Calculated properties

| Crystal | Space group | Theory | Cell volume per atom [Å3/atom] |
|---|---|---|---|
| orthorhombic Mo$_{2}$RhAg$_{5}$ | #38 | GGA-PBEsol | 15.9 |